| Compound | Space group | Case | Method | Remark | Result | experiment |
|---|---|---|---|---|---|---|
| Ga7Te10 | R32, no. 155 | neutral tellurium-site vacancy (VTe) (site 5 of 5), supercell size: 34 atoms, chemical potential limit: Te-rich | MACE-MPA-0+D3(BJ) (machine-learned potential) | - | E_form 2.01 eV | - |
| Al2NbCs3C3 | P-62m, no. 189 | (10-10)-oriented surface, d_slab = 5.4 Å | optB88-vdW | - | surface energy σ 0.71 J/m2 | - |
| CuPt-ordered GaP0.5As0.5 | - | (11-20)-oriented surface, d_slab = 7.8 Å | PET-OMat-S (machine-learned potential) | - | surface energy σ 0.61 J/m2 | - |
| wurtzite cadmium monosulfide | - | bismuth atom occupying a sulfur lattice site (BiS), substitution level 1/18 | RPBE | - | ΔE_sub 3.19 eV | - |
| TiTaSi2 | Cmmm, no. 65 | - | PW91 | - | mean density of states in a window of roughly ±0.2 eV centred on EF 0.533 states/eV per atom | - |
| GaAlSb2 | Cm | (010) surface, 8.8 Å film | HSE06@PBE | - | calculated minimum direct band gap 1.624 eV | - |
| ordered W0.5Mo0.5S2 | P-6m2, no. 187 | neutral interstitial sulfur (S(i)), biaxially strained by -3% in the (0001) plane, supercell of 24 atoms, pure-element chemical potentials | PBE+D3(BJ) | - | E_form 3.20 eV | - |
| YTaO4 (yttrium orthotantalate) | I-4m2, no. 119 | (100)-oriented surface, d_slab = 8.0 Å | revPBE | - | surface energy σ 0.53 J/m2 | - |
| Zr2BC | R-3m, no. 166 | (10-10)-oriented surface, d_slab = 5.8 Å | AM05 | - | vacuum work function 3.36 eV | - |
| AlCu | R-3m, no. 166 | (11-20)-oriented surface, d_slab = 5.5 Å | DFT-r2SCAN | - | calculated electronic band gap 0.00 eV | bulk AlCu (body-centered orthorhombic): band gap = 0 eV (metallic, no gap) |
| AlSc3 | - | (111) film, thickness ≈ 10 Å, Zr substituted for the outermost Sc | PBEsol+SOC | - | mean density of states in a window of roughly ±0.2 eV centred on EF 1.334 states/eV per atom | - |
| PtSnTe4 | C2/m, no. 12 | (100)-oriented surface, d_slab = 16.4 Å | DFT-r2SCAN | - | vacuum work function 4.62 eV | - |
| AgAuNa6O4 | Cmmm, no. 65 | - | DFT-PBE | - | hole conductivity effective mass (directional harmonic mean) 4.492 m_e; Hill-averaged shear modulus GH 15.21 GPa; E_VRH 40.27 GPa; highest phonon frequency at q = 0 for the cell used in the calculation 564.5 cm-1 | - |
| ordered Hf0.5Zr0.5SeTe | Pm, no. 6 | sheet, 1-layer slab | PBE+D3(BJ) | - | vacuum work function 4.81 eV | - |
| TiCoNiSi6 | Cm | Ag substituting for Ni, 1 in 4 | DFT-r2SCAN | doubtful: it includes the strain energy of another functional's geometry | ΔE_sub 3.30 eV | - |
| Mg2SSe | P4/mmm | (110) surface, 8.0 Å film | DFT (LDA) | - | CBM depth below vacuum 3.46 eV | - |
| ordered W0.8Mo0.2N | P-6m2, no. 187 | neutral tungsten-site vacancy (VW) (site 1 of 2), 40 atoms per supercell, pure elements as reference | AM05 | doubtful: it includes the strain energy of another functional's geometry | E_form -1.77 eV | - |
| GaAs (gallium monoarsenide) | - | (110) film, slab thickness of about 10 Å | DFT-PBEsol | - | CBM depth below vacuum 4.26 eV | - |
| Cu3AlSc4 | Im-3m, no. 229 | - | DFT-PBE | - | density ρ 4.589 g cm⁻³; mean nearest-neighbour (NN) spacing 2.858 angstrom; lattice parameter a 6.601 angstrom; mean Cu–neighbor distance (8 nearest neighbors) 2.858 angstrom; mean Al–neighbor distance (8 nearest neighbors) 2.858 angstrom | - |
| Ta2O5 (ditantalum pentoxide) | Pbam, no. 55 | neutral oxygen-site vacancy (VO) (site 2 of 3), supercell of 28 atoms | HSE06@PBE | - | calculated largest energy gap near the Fermi level 3.055 eV; calculated occupied-unoccupied gap 1.845 eV | undoped Ta2O5 (phase not stated): band gap = 4.0 eV |
| CSi9 | I-4m2, no. 119 | - | DFT-PBE | - | mean density of states in a window of roughly ±0.4 eV centred on EF 0.062 states/eV per atom | - |
| AgAsO2 | C2, no. 5 | (001)-oriented surface, d_slab = 18.9 Å | DFT-PBEsol | - | ionization energy 5.18 eV | - |
| Al3As2Sb | Imm2, no. 44 | neutral arsenic antisite on the aluminum site (AsAl) (next to 2 As and 2 Sb), 30 atoms per supercell, pure elements as reference | LAK | doubtful: it includes the strain energy of another functional's geometry | E_form 2.23 eV | - |
| TiMoTe4 | C2/m | - | rev-vdW-DF2 | - | mean density of states in a window of roughly ±0.4 eV centred on EF 0.735 states/eV per atom | - |
| ordered CdS0.5Se0.5 | R-3m, no. 166 | neutral sulfur-site vacancy (VS), supercell of 28 atoms | DFT-PBE | - | average outward displacement of the defect's nearest neighbors 0.229 angstrom; maximum host-atom displacement 0.244 angstrom | - |
| NbHfC2 | P-6m2, no. 187 | (11-20)-oriented surface, d_slab = 6.4 Å | DFT-r2SCAN | - | surface energy σ 3.48 J/m2 | - |
| CdSnPSb | R3m | (11-20) surface, 8.7 Å film | DFT-PBE | - | calculated minimum direct band gap 0.632 eV | - |
| ordered In0.2Al0.8Sb | Cm, no. 8 | germanium atom occupying an antimony lattice site (GeSb) (site 2 of 5), substitution level 1/15 | DFT-r2SCAN | - | lattice parameter a 7.623 angstrom; lattice parameter b 4.404 angstrom; lattice parameter c 18.15 angstrom; average distance from the impurity site to the 4 nearest atoms 2.492 angstrom; atomic volume change ΔΩ/Ω0 -1.544 % | - |
| AlGaF6 | R-3 | - | DFT-PBE | - | lattice parameter a 5.067 angstrom; lattice parameter c 12.95 angstrom | - |
| ordered W0.5Mo0.5O3 | Pm, no. 6 | sheet, 2-layer stack | PBE0@PBE | doubtful | ionization energy 9.16 eV | - |
| ordered PbTe0.25S0.75 | Pm-3m, no. 221 | - | PET-OMat-S (machine-learned potential) | doubtful: the cell and its end members may not have kept one structure | ΔE_mix vs. Fm-3m PbS and Fm-3m PbTe 65.84 meV per atom | - |
| ZnAg3 | C2/m, no. 12 | (010)-oriented surface, d_slab = 8.5 Å | DFT (LDA) | - | calculated electronic band gap 0.00 eV | - |